Computed values

Crystal; Symmetry; Case; Functional; Remark; Result
amorphous In-Zn-O with In:Zn = 1:3; -; "Zn atom (bonded to 4 O; 3.29 Å from the defect) at two interstitial H from a split H2 (charge 0; as one H on metal and a hydroxyl; the metals nearest to either H are Zn at 1.6 Å, Zn at 1.7 Å, Zn at 2.5 Å, Zn at 2.5 Å and In at 2.7 Å)"; LAK on r2SCAN geometries; "such values missed their lab check; a learned potential made the glass; includes a lasting rearrangement of the glass"; ⁶⁷Zn NMR quadrupolar coupling parameter C_Q 21.5 MHz
Zn_Hf near the a-HfO₂/a-InGa₃Zn₂O₈ interface; -; z = 1.3 Å into a-HfO₂ (z = 0 at interface 2), bonding neighbors: 6 O; r2SCAN; "one site in one model; not converged with the cell's size; the same calculation in HSE06 missed its lab check"; effective Hubbard correlation energy U of the defect at charge -1 0.14 eV
AlN; -; defect pair of gallium substituting for aluminum and sulfur substituting for nitrogen, charge 0, spin 1/2, about Cs symmetry, nucleus: Al with 4 N at 1.86 to 1.91 Å, 3.31 Å from the atom with the most spin; HSE06; the isotropic part lacks core polarization; "smallest-magnitude principal component of A(²⁷Al) 35.5 MHz; principal ²⁷Al hyperfine coupling of second-largest magnitude 35.7 MHz; aluminum-27 A-tensor principal value with the largest magnitude 40.6 MHz"
monoclinic ZrO2; P21/c; Al on Zr's site next to Si on Zr's site, charge -1, C1 symmetry; HSE06 at r2SCAN's lattice; -; "average distance between the defect Si and its 4 neighbouring O atoms in a supercell of 72 lattice sites sampled at a single k-point 1.651 Å; average distance between the defect Al and its 2 neighbouring O atoms in a supercell of 72 lattice sites sampled at a single k-point 1.890 Å"